Simulation summary

NaAuSe (P63/mmc), on the lattice of NaAuTe
functional: HSE
computed VBM–CBM gap: 0.00 eV

In2AlPAs2 (P3m1), at 3 GPa
functional: revPBE0
computed VBM–CBM gap: 2.11 eV